First-principles data

ZrAsBr [P3m1], two-dimensional (2D) nanosheet, 2 layers
functional: HSEsol
theoretical electronic band gap: 1.48 eV

cobalt platinum silicide CoPtSi₂ [Pmc2₁], (010)-oriented surface, 17.7 Å film
functional: LDA
theoretical electronic band gap: 0.00 eV